With PET-OMAD-S (machine-learned potential), we obtain for cubic LiYRhSb (F-43m, #216) a ΔHf of -0.84 eV atom⁻¹.